Computed values

GGA-PBEsol gives Hf2ZrTiO8 [P-42m] (+1.5% biaxial strain in the (001) plane, other dimensions held) an E_strained − E_unstrained of 7.915 meV per atom and an average in-plane normal stress (+ tensile, − compressive) of 7.607 GPa.